First-principles data

cubic ZrBa<sub>2</sub>PoO<sub>6</sub> [Fm-3m] by r²SCAN with independent particles and HSE06's gap, where absorption reaches 1 per μm → photon energy at which absorption reaches 1 per μm 4.04 eV
ScTi5N6 [C2/m] by r²SCAN → shear modulus 196 GPa, Young's modulus 476 GPa
hexagonal NF<sub>3</sub> [P6<sub>3</sub>mc] by HSE06+D3 → net moment 0.00 μB per atom
monoclinic Sc<sub>4</sub>SbSeBr<sub>4</sub> [P2/c] by r²SCAN → bulk modulus 20 GPa
Ca4Al3CrSiBO14 [P1] by r²SCAN+U → lowest optical vibration at Γ 64 cm⁻¹
orthorhombic Fe<sub>2</sub>CoTe<sub>3</sub> [Pmmn] by r²SCAN → calculated band gap 0.55 eV
(113) tetragonal Co<sub>5</sub>MnGe<sub>2</sub> surface [P4/mmm] by r²SCAN → surface energy 2.04 J/m²
Cu3PSe3S [Cm] by r²SCAN → net moment 0.00 μB per atom
tetragonal Al<sub>5</sub>Bi<sub>2</sub>LaS<sub>12</sub> [I4<sub>1</sub>/acd] by r²SCAN → energy of formation -1.20 eV per atom
HgZnSi2As4 [P2221] by HSEsol → energy of formation -0.17 eV per atom
trigonal MoSeS [P-3m1] by HSE06 → least vertical distance from the electrons' band to the next, near its edge, in HSE06, up to 5 eV 0.03 eV, limited density-of-states mass of the electrons in HSE06 2.09 mₑ
tetragonal Ge<sub>3</sub>SiS<sub>8</sub> [P-4m2], temperature: 300 by r²SCAN+rVV10 → lattice thermal conductivity along c at 300 K by the Boltzmann equation in r2SCAN 0.77 W/(m K)